Formula & Space group & System & Method & Remark & Defect–dislocation interaction energy at E$_F$ = E$_g$/2 above the VBM, attraction counted as positive, charge 0 at the core and +1 in bulk [eV] & E$_b$ to the dislocation (q = +1, E$_b$ > 0 attractive) [eV] \\
\hline
SiC & P63mc & interstitial Na at the C core of the Frank partial of vacancy type, 4H polytype, Burgers vector 1/4[0001], line along ⟨11-20⟩, fault plane (0001), lowest core structure found, one defect per 12.3 Å of line & HSE06 on r2SCAN geometries & the same calculation in r2SCAN missed its lab check in Si; the clean core has a lower form, which was corrected for; the core shifts or is rebuilt, so it depends on the defects' spacing & 3.90 & 3.82 \\